Relaxed structures from a DFT study of these cases:
- bis(cyclopentadienyl)nickel adsorbed on a full inhibitor layer of (dimethylamino)trimethylsilane (bound by SiMe3(NMe2) + H* → SiC3H9* + C2H7N; 2.8 per nm²) on amorphous SiO2 with 4.1 OH per nm²
- the reaction O-H* + NiCp2 → O-Ni(C5H5)* + CpH (NiCp2 = bis(cyclopentadienyl)nickel) at a full inhibitor layer of (dimethylamino)trimethylsilane (bound by SiMe3(NMe2) + H* → SiC3H9* + C2H7N; 2.8 per nm²) on amorphous SiO2 with 4.1 OH per nm²
- the reaction O-[C3H9Si]* + NiCp2 → O-Ni(C5H5)* + [C3H9Si]C5H5 (NiCp2 = bis(cyclopentadienyl)nickel) at a full inhibitor layer of (dimethylamino)trimethylsilane (bound by SiMe3(NMe2) + H* → SiC3H9* + C2H7N; 2.8 per nm²) on amorphous SiO2 with 4.1 OH per nm²
- bis(cyclopentadienyl)nickel adsorbed on a full inhibitor layer of (dimethylamino)trimethylsilane (bound by SiMe3(NMe2) + H* → SiC3H9* + C2H7N; 2.8 per nm²), less one molecule per cell, on amorphous SiO2 with 4.1 OH per nm²
- the reaction O-H* + NiCp2 → O-Ni(C5H5)* + CpH (NiCp2 = bis(cyclopentadienyl)nickel) at a full inhibitor layer of (dimethylamino)trimethylsilane (bound by SiMe3(NMe2) + H* → SiC3H9* + C2H7N; 2.8 per nm²), less one molecule per cell, on amorphous SiO2 with 4.1 OH per nm²
- the reaction O-[C3H9Si]* + NiCp2 → O-Ni(C5H5)* + [C3H9Si]C5H5 (NiCp2 = bis(cyclopentadienyl)nickel) at a full inhibitor layer of (dimethylamino)trimethylsilane (bound by SiMe3(NMe2) + H* → SiC3H9* + C2H7N; 2.8 per nm²), less one molecule per cell, on amorphous SiO2 with 4.1 OH per nm²

They can include metastable forms and reference structures, such as a clean host or a free molecule. Learned potentials proposed many of the starting structures, and made any amorphous part.

A slab (C9H36O60Si32), relaxed in r2SCAN+rVV10 with the first 34 atoms held:
137
Lattice="12.0481 0 0 -0.1842 12.0409 0 0 0 27.5" pbc="T T F"
H 6.495 8.504 6
H 1.397 2.37 6.221
H 5.891 4.253 6.189
H 11.44 11.547 6.235
O 0.269 11.591 6.618
O 0.771 2.226 6.933
O 8.161 3.645 7.092
H 10.633 4.226 7.212
Si 6.606 3.958 7.436
Si 6.571 8.685 7.449
Si 0.771 0.764 7.654
O 7.192 10.182 7.743
H 2.94 4.14 7.884
Si 9.444 3.98 8.027
O 5.941 2.668 8.148
O 7.549 7.546 8.092
O 5.076 8.57 8.086
O 2.237 0.405 8.21
O 6.488 5.182 8.481
O 9.145 0.083 8.704
O 11.695 0.874 8.784
O 9.067 5.368 8.81
O 3.884 10.753 8.875
O 9.703 2.679 8.951
Si 7.654 6.183 8.968
Si 7.948 10.878 9
Si 3.326 0.06 9.347
Si 10.2 1.178 9.301
Si 4.285 9.267 9.312
O 8.806 9.659 9.647
O 2.968 8.441 9.835
O 6.863 11.426 10.101
O 5.329 9.28 10.562
O 2.308 11.819 10.685
Si 3.019 4.3 9.331
O 3.031 5.895 9.467
O 4.474 1.162 9.663
Si 5.365 2.513 9.663
O 4.383 3.74 9.993
O 1.804 3.609 10.156
O 7.3 6.464 10.515
Si 2.859 7.024 10.579
O 6.554 2.629 10.775
O 10.334 1.081 10.905
Si 9.205 9.475 11.213
O 1.417 6.782 11.285
O 10.691 10.009 11.476
O 11.749 3.251 11.574
O 4.137 7.042 11.591
Si 1.321 3.321 11.678
O 9.013 7.961 11.724
Si 7.109 11.475 11.712
O 9.065 3.169 11.816
Si 10.476 2.329 11.926
Si 4.974 8.408 11.925
Si 7.6 2.442 11.997
Si 7.666 7.089 11.953
Si 1.996 0.295 12.131
O 7.923 0.867 12.08
O 8.185 10.357 12.088
O 1.985 1.929 12.215
O 0.301 11.848 12.354
O 6.411 7.968 12.527
O 1.72 4.581 12.65
O 5.869 11.26 12.727
Si 1.193 6.129 12.76
Si 11.389 10.634 12.795
O 3.989 9.26 12.881
O 7.976 5.934 13.024
O 2.733 11.621 13.258
O 10.7 1.836 13.436
O 11.736 6.116 13.371
O 0.227 9.404 13.361
O 7.1 2.866 13.476
O 1.941 7.221 13.72
H 9.336 3.855 13.763
O 10.281 11.272 13.808
Si 3.358 10.293 13.959
Si 1.139 8.508 14.359
Si 5.924 11.357 14.371
Si 10.22 0.699 14.497
Si 8.574 5.763 14.519
O 9.296 4.305 14.616
O 6.123 0.862 14.793
Si 7.301 1.969 14.848
O 9.716 6.887 14.812
O 8.703 1.136 14.883
H 4.206 3.616 14.906
Si 11.294 6.536 14.909
O 2.277 9.519 14.895
O 4.534 10.762 14.944
H 0.715 3.1 14.954
H 5.206 5.068 15.04
O 7.152 10.536 14.988
H 1.941 1.922 15.426
O 0.096 7.839 15.403
C 4.636 4.335 15.61
O 7.441 5.868 15.658
O 11.125 0.707 15.812
C 1.182 2.61 15.812
H 9.572 9.01 15.77
H 11.093 4.582 15.894
O 11.626 5.38 15.986
H 7.251 6.729 16.041
H 6.026 8.117 15.999
H 3.799 4.852 16.089
O 7.061 2.859 16.151
H 1.691 3.385 16.386
C 9.271 9.597 16.636
Si 7.481 10.06 16.552
H 9.899 10.49 16.669
H 4.407 1.318 16.819
Si 11.99 1.678 16.841
Si 5.679 3.459 16.882
C 6.307 8.643 16.917
H 9.991 3.155 17.036
H 5.37 9.033 17.323
H 7.921 0.292 17.521
H 9.486 9.007 17.531
H 1.334 11.947 17.523
C 4.66 2.059 17.581
C 10.76 2.776 17.716
H 6.698 7.932 17.65
C 7.112 11.459 17.721
H 6.067 11.767 17.651
C 0.805 0.553 18.04
H 3.721 2.464 17.972
H 6.983 5.254 17.993
H 11.236 3.629 18.205
C 6.242 4.519 18.303
H 5.165 1.551 18.404
H 10.235 2.201 18.483
H -0.091 11.956 18.569
H 1.359 1.126 18.787
H 5.397 5.043 18.756
H 7.294 11.146 18.753
H 6.693 3.891 19.076

A slab (C19H46NiO60Si32, net moment 2 μB), relaxed in r2SCAN+rVV10 with the first 34 atoms held:
158
Lattice="12.0481 0 0 -0.1842 12.0409 0 0 0 27.5" pbc="T T F"
H 6.495 8.504 6
H 1.397 2.37 6.221
H 5.891 4.253 6.189
H 11.44 11.547 6.235
O 0.269 11.591 6.618
O 0.771 2.226 6.933
O 8.161 3.645 7.092
H 10.633 4.226 7.212
Si 6.606 3.958 7.436
Si 6.571 8.685 7.449
Si 0.771 0.764 7.654
O 7.192 10.182 7.743
H 2.94 4.14 7.884
Si 9.444 3.98 8.027
O 5.941 2.668 8.148
O 7.549 7.546 8.092
O 5.076 8.57 8.086
O 2.237 0.405 8.21
O 6.488 5.182 8.481
O 9.145 0.083 8.704
O 11.695 0.874 8.784
O 9.067 5.368 8.81
O 3.884 10.753 8.875
O 9.703 2.679 8.951
Si 7.654 6.183 8.968
Si 7.948 10.878 9
Si 3.326 0.06 9.347
Si 10.2 1.178 9.301
Si 4.285 9.267 9.312
O 8.806 9.659 9.647
O 2.968 8.441 9.835
O 6.863 11.426 10.101
O 5.329 9.28 10.562
O 2.308 11.819 10.685
Si 3.026 4.305 9.332
O 3.03 5.895 9.513
O 4.479 1.16 9.665
Si 5.376 2.509 9.679
O 4.388 3.739 9.993
O 1.796 3.609 10.125
O 7.25 6.475 10.498
Si 2.842 7.04 10.605
O 6.53 2.619 10.845
O 10.318 1.073 10.897
Si 9.204 9.434 11.201
O 1.395 6.835 11.309
O 10.702 9.928 11.431
O 11.703 3.289 11.488
Si 1.27 3.344 11.634
O 4.101 7.082 11.64
O 8.989 7.921 11.707
Si 7.124 11.438 11.729
Si 10.484 2.319 11.913
O 9.054 3.142 11.861
Si 7.62 7.083 11.937
Si 4.953 8.445 11.944
Si 1.935 0.327 12.088
O 7.945 0.826 12.059
Si 7.601 2.392 12.054
O 8.207 10.324 12.094
O 1.922 1.954 12.184
O 0.25 11.846 12.194
O 6.392 7.986 12.529
O 1.663 4.602 12.609
Si 11.44 10.589 12.703
Si 1.149 6.143 12.763
O 5.953 11.213 12.836
O 3.979 9.334 12.891
O 7.892 5.891 12.977
O 0.367 9.387 13.188
O 2.613 11.66 13.256
O 10.828 1.812 13.382
O 11.683 6.156 13.359
O 7.175 2.704 13.591
H 9.403 3.888 13.646
O 1.917 7.178 13.776
O 10.416 11.197 13.797
Si 3.286 10.362 13.943
Si 1.132 8.519 14.312
Si 8.54 5.731 14.448
Si 10.511 0.658 14.497
O 9.389 4.344 14.499
Si 5.924 11.227 14.488
O 9.595 6.953 14.727
O 8.954 0.978 14.865
Si 7.565 1.797 14.927
Si 11.18 6.634 14.857
H 5.41 7.343 14.897
O 2.244 9.535 14.896
O 4.395 10.942 14.933
O 6.416 0.662 15.024
H 0.478 3.263 15.01
H 2.098 2.647 15.237
O 6.793 10.078 15.225
O -0.017 7.956 15.315
H 1.808 4.38 15.369
H 5.254 4.565 15.539
C 1.39 3.398 15.593
O 7.415 5.694 15.597
O 11.559 0.767 15.67
H 4.494 2.979 15.67
H 4.084 8.219 15.663
C 5.078 7.805 15.829
H 10.971 4.723 15.893
O 11.451 5.55 16.027
H 1.92 0.302 16.095
H 7.215 6.51 16.061
H 9.16 10.524 16.095
C 4.91 3.811 16.247
O 7.512 2.686 16.254
Si 6.248 9.106 16.485
H 4.963 7.004 16.567
H 8.518 7.983 16.674
H 4.096 4.244 16.83
C 9.595 10.711 17.066
C 1.87 0.398 17.169
H 10.694 2.595 17.157
Si 6.318 3.186 17.293
C 7.695 8.275 17.326
H 11.009 8.998 17.305
Ni 11.426 11.843 17.287
Si 1.071 3.202 17.429
H 4.486 10.586 17.471
H 3.1 2.07 17.581
H 8.857 0.605 17.66
H 5.27 0.962 17.688
C 10.587 9.91 17.699
C 5.401 10.1 17.81
H 1.525 10.362 17.832
C 2.127 1.665 17.902
C 11.32 3.044 17.929
H 7.342 7.392 17.871
C 9.324 11.818 17.9
H 7.784 5.07 17.958
H 1.391 5.559 18.052
H 8.111 8.948 18.076
C 1.574 11.416 18.077
H 10.927 4.035 18.171
H 6.071 10.86 18.216
C 5.763 1.718 18.301
C 7.07 4.424 18.466
C 1.767 4.613 18.45
H 2.857 4.658 18.463
H 5.14 9.427 18.633
H 6.617 1.246 18.794
H 11.23 2.432 18.83
H 6.305 5.051 18.932
C 10.892 10.509 18.95
H 5.064 2.017 19.087
C 10.146 11.704 19.061
C 2.158 1.25 19.321
H 7.599 3.904 19.27
C 1.741 11.961 19.415
H 1.427 4.535 19.486
H 11.608 10.142 19.668
H 10.369 0.359 19.885
H 2.323 1.928 20.147
H 1.685 11.384 20.328

A slab (C11H32NiO60Si31, net moment 2 μB), relaxed in r2SCAN+rVV10 with the first 34 atoms held:
135
Lattice="12.0481 0 0 -0.1842 12.0409 0 0 0 27.5" pbc="T T F"
H 6.495 8.504 6
H 1.397 2.37 6.221
H 5.891 4.253 6.189
H 11.44 11.547 6.235
O 0.269 11.591 6.618
O 0.771 2.226 6.933
O 8.161 3.645 7.092
H 10.633 4.226 7.212
Si 6.606 3.958 7.436
Si 6.571 8.685 7.449
Si 0.771 0.764 7.654
O 7.192 10.182 7.743
H 2.94 4.14 7.884
Si 9.444 3.98 8.027
O 5.941 2.668 8.148
O 7.549 7.546 8.092
O 5.076 8.57 8.086
O 2.237 0.405 8.21
O 6.488 5.182 8.481
O 9.145 0.083 8.704
O 11.695 0.874 8.784
O 9.067 5.368 8.81
O 3.884 10.753 8.875
O 9.703 2.679 8.951
Si 7.654 6.183 8.968
Si 7.948 10.878 9
Si 3.326 0.06 9.347
Si 10.2 1.178 9.301
Si 4.285 9.267 9.312
O 8.806 9.659 9.647
O 2.968 8.441 9.835
O 6.863 11.426 10.101
O 5.329 9.28 10.562
O 2.308 11.819 10.685
Si 3.024 4.299 9.33
O 3.041 5.894 9.457
O 4.473 1.162 9.663
Si 5.369 2.511 9.666
O 4.387 3.741 9.992
O 1.81 3.608 10.159
O 7.293 6.469 10.509
Si 2.862 7.02 10.57
O 6.546 2.628 10.792
O 10.33 1.079 10.902
Si 9.194 9.481 11.218
O 1.414 6.772 11.26
O 11.738 3.249 11.545
O 10.673 10.021 11.5
O 4.135 7.038 11.587
Si 1.306 3.314 11.671
O 9.017 7.962 11.717
Si 7.099 11.482 11.716
O 9.053 3.168 11.827
Si 10.468 2.328 11.923
Si 7.676 7.082 11.945
Si 4.983 8.399 11.924
Si 7.592 2.435 12.016
Si 1.988 0.285 12.129
O 7.935 0.865 12.067
O 8.156 10.344 12.093
O 1.972 1.923 12.22
O 0.299 11.833 12.35
O 6.416 7.949 12.526
O 1.692 4.575 12.652
Si 1.169 6.129 12.733
O 5.856 11.313 12.743
Si 11.378 10.637 12.819
O 4.01 9.251 12.892
O 8.017 5.913 12.985
O 2.727 11.601 13.249
O 11.703 6.138 13.32
O 10.712 1.848 13.427
O 0.203 9.395 13.389
O 7.087 2.836 13.502
H 9.335 3.8 13.727
O 1.926 7.207 13.701
O 10.301 11.293 13.843
Si 3.356 10.278 13.96
Si 1.125 8.485 14.362
Si 5.914 11.376 14.392
Si 10.255 0.734 14.531
Si 8.572 5.705 14.489
O 9.321 4.262 14.574
H 3.138 1.495 14.838
O 6.129 0.863 14.884
O 8.707 1.108 14.86
Si 7.322 1.962 14.888
Si 11.29 6.487 14.884
O 9.706 6.82 14.858
O 2.274 9.493 14.889
O 7.134 10.512 14.963
O 4.515 10.778 14.951
H 1.846 3.815 15.291
O 0.095 7.782 15.403
O 7.382 5.761 15.565
H 9.641 9.055 15.632
H 11.142 4.472 15.719
O 11.151 0.83 15.838
C 2.699 1.807 15.773
O 11.671 5.265 15.878
H 7.1 6.608 15.924
H 6.083 8.075 15.913
C 2.024 3.034 16.013
H 5.034 4.851 15.962
O 7.177 2.863 16.184
Ni 0.687 1.424 16.37
C 9.336 9.593 16.527
Si 7.532 10.002 16.496
H 9.933 10.506 16.593
C 6.406 8.542 16.85
C 2.679 1.049 16.976
C 5.071 4.681 17.039
H 3.09 0.058 17.101
H 4.12 4.24 17.347
H 5.488 8.876 17.339
C 1.592 3.042 17.368
H 9.583 8.97 17.391
H 7.954 0.197 17.524
Si 6.499 3.572 17.518
H 5.151 5.659 17.52
H 6.865 7.797 17.508
C 7.159 11.352 17.714
H 6.109 11.651 17.677
H 1.023 3.829 17.839
H 8.312 5.256 17.854
C 1.998 1.815 17.964
H 5.078 1.639 18.15
C 7.871 4.445 18.432
C 5.817 2.263 18.657
H 8.666 3.735 18.673
H 7.369 11.017 18.734
H 1.797 1.504 18.978
H 6.587 1.616 19.078
H 7.5 4.858 19.375
H 5.306 2.761 19.487
